r2SCAN+rVV10 predicts that Pd2TeSe6 [#162] has a monolayer electron affinity χ of 4.92 eV, a geometric thickness of one layer (without vdW radii) of 2.97 Å, a strain ε of the layer when freed from the bulk of -4.0 %, an interlayer d-spacing of the bulk of 5.03 Å and a shortest interlayer contact of 2.89 Å.
r2SCAN with HSE06 band edges predicts that V on Zn's site in CdZnS2 [Pmc21] (in the growth that favours it most) has a formation energy E_f of the defect with charge +3 for a Fermi level at the top of the valence band of -0.66 eV, a formation energy E_f of the defect with charge +2 for a Fermi level at the top of the valence band of -0.94 eV, a formation energy E_f of the defect with charge +1 for a Fermi level at the top of the valence band of -0.73 eV, a formation energy E_f of the defect with charge 0 for a Fermi level at the top of the valence band of 1.18 eV and a formation energy E_f of the defect with charge -1 for a Fermi level at the top of the valence band of 4.68 eV.
r2SCAN with HSE06 band edges predicts that Mg_Ga in GaAl3O6 [#2] (under the most favorable growth conditions for the defect) (remark: further charges may be stable) has a formation energy E_f of the defect with charge 0 for a Fermi level at the top of the valence band of 2.07 eV and a formation energy E_f of the defect with charge -1 for a Fermi level at the top of the valence band of 3.76 eV.
HSE06 gives Cr_Sb in Bi3SbO7 [#2] (Wyckoff site 1a, x = 0, y = 0, z = 0) a (+/0) level relative to the valence band maximum of 0.25 eV, a (+/0) level's depth below the conduction band minimum of 3.28 eV, a (0/-) level relative to the valence band maximum of 0.88 eV, a (0/-) level's depth below the conduction band minimum of 2.65 eV, a (-/2-) level relative to the valence band maximum of 1.31 eV and a (-/2-) level's depth below the conduction band minimum of 2.22 eV.
r2SCAN gives a (20-1) slab of SrCa(O2)2 [#12] (O termination above Ca, from the bulk band edges) a conduction band minimum below the vacuum level of 1.71 eV.
r2SCAN with HSE06 band edges predicts that Bi2O3 [P-421c] has an n-type doping limit below the CBM of 0.00 eV.
r2SCAN gives V_Bi^{×} in YBiO4 [#15] (at the Bi-rich extreme) a formation enthalpy of 6.37 eV.
r2SCAN predicts that a (001) slab of YMg2Pd [#63] (Mg termination above YPd) has a surface formation energy of 1.01 J m-2.
r2SCAN with HSE06 band edges predicts that N vacancy in Sr7GeN6 [Pbcn] (site 8d at 0.04 0.4 0.36) (remark: further charges may be stable) has a FWHM at 300 K of the luminescence from electron capture by a centre of charge +2 of 0.43 eV.
PBE0 gives Al on Si's site next to interstitial H in HfSiO4 [I41/amd] a (+/0) level relative to the valence band maximum of 0.64 eV and a (0/2-) level relative to the valence band maximum of 5.68 eV.
r2SCAN with HSE06 band edges gives Mg_In in LaInS3 [#62] (under the most favorable growth conditions for the defect) (remark: further charges may be stable) a formation energy E_f of the defect with charge -1 for a Fermi level at the top of the valence band of 1.22 eV.
r2SCAN+rVV10 predicts that a (1-11) slab of C18H20Cu2I2N2O4S2 [#2] (half a layer of H2I2 termination above H, from the bulk band edges) has an ionization potential of 4.73 eV.
r2SCAN+rVV10 gives a random alloy of ZnSnAs0.75P1.25 [I-42d] a cell volume per atom of 23.3 Å^3/atom.
HSE06 gives Zr_i in Y4Zr3O12 [#2] a (4+/3+) level relative to the valence band maximum of 3.69 eV, a (4+/3+) level's depth below the conduction band minimum of 2.13 eV, a (3+/2+) level relative to the valence band maximum of 3.78 eV, a (3+/2+) level's depth below the conduction band minimum of 2.05 eV, a (2+/+) level relative to the valence band maximum of 4.48 eV and a (2+/+) level's depth below the conduction band minimum of 1.35 eV.
HSE06 gives Li on Ca's site in C12H16CaK2N12O16 [C2/m] (remark: further charges may be stable) a (0/-) level relative to the valence band maximum of 0.83 eV and a (0/-) level's depth below the conduction band minimum of 5.37 eV.
r2SCAN with HSE06 band edges predicts that Sr_Ba in BaSr3F8 [#221] (under the most favorable growth conditions for the defect) (remark: Its formation energy is below zero at every Fermi level, so either the crystal takes up this defect in bulk, or a competing phase that would limit it isn't listed) has a formation energy E_f of the defect with charge +1 for a Fermi level at the top of the valence band of -2.08 eV and a formation energy E_f of the defect with charge 0 for a Fermi level at the top of the valence band of -0.31 eV.
r2SCAN gives the (001) surface of PdAuF4 [C2/c] (ending in half a plane of Au over F) a Δz of surface Au (positive away from the slab center) of -0.60 Å.
r2SCAN with HSE06 band edges gives Sr_i in Sr5Ge2N6 [#15] (in equilibrium with the host's decomposition products) (remark: further charges may be stable) a formation energy (E_F = E_g/2) of 1.64 eV.
r2SCAN gives a (114) slab of Ca2Pt4P3 [#119] (Pt termination above P) a Δz of surface Pt (positive away from the slab center) of -0.21 Å.
r2SCAN with HSE06 band edges gives Hf_Y in Y2Hf2O5Se2 [#139] (remark: further charges may be stable) a 0–0 transition energy for hole capture starting from charge state 0 of 2.49 eV, a lattice relaxation energy for hole capture by the 0 charge state of 0.55 eV, an average vibrational quantum for hole capture by a center of charge 0 of 50 meV, a lower bound to the Huang-Rhys S factor for hole capture at a centre in charge state 0 of 11.0, a classical barrier height E_b for nonradiative h⁺ capture at q = 0 of 1.71 eV and an emission maximum assuming radiative hole capture by a center of charge 0 of 1.94 eV.
r2SCAN+U+rVV10 predicts that NiRh2F11 [#45] has a geometric thickness of one layer (without vdW radii) of 5.19 Å, an interlayer d-spacing of the bulk of 5.39 Å and a shortest interlayer contact of 2.69 Å.
r2SCAN gives a (001) slab of Mo2As3 [#12] (MoAs termination above As) a work function of 4.61 eV.
r2SCAN gives the (001) surface of MgPtNbO6 [P42nm] (ending in PtO2 over NbO2) a work function of 5.32 eV.
r2SCAN+rVV10 predicts that a neutral S vacancy in RbSbS2 [P-1] (site 2i at 0.29 0.38 0.62, S-rich) has a formation enthalpy of 1.55 eV.
HSE06 predicts that Co_Mg in SrLaMgTaO6 [#7] has a (0/-) level relative to the valence band maximum of 4.93 eV and a (0/-) level's depth below the conduction band minimum of 0.87 eV.
HSE06 gives a (010) slab of metavariscite AlPO4·2H2O (H termination above O and OH, from the bulk band edges) a conduction band minimum below the vacuum level of 1.09 eV.
r2SCAN with HSE06 band edges predicts that V_O in Lu3B5O12 [#53] (Wyckoff position 4h (0, 0.24, 0.07)) (remark: further charges may be stable) has a (2+/0) level relative to the valence band maximum of 4.21 eV and a (2+/0) level's depth below the conduction band minimum of 2.96 eV.
r2SCAN predicts that a (210) slab of NbRuP [#62] (P termination above Nb) has a Δz of surface P (positive away from the slab center) of -0.03 Å.
HSE06 gives a random alloy of Cu0.75Ag0.25GaTe2 [I-42d] a calculated band gap with SOC of 1.14 eV and a calculated bowing parameter b of the energy gap of 0.21 eV.
r2SCAN gives the (10-14) surface of SrTiO3 [R-3c] (ending in O over SrTiO) a Δz of surface O (positive away from the slab center) of -0.28 Å.
r2SCAN gives V_Ru^{×} in YRu2Ge2 [#139] (at the Ru-rich extreme) a formation enthalpy of 1.45 eV.
HSE06 predicts that the (110) surface of Mg2HgZnSe4 [I-42m] (ending in Se over 2 Mg, from the bulk band edges) has a conduction band minimum below the vacuum level of 4.15 eV.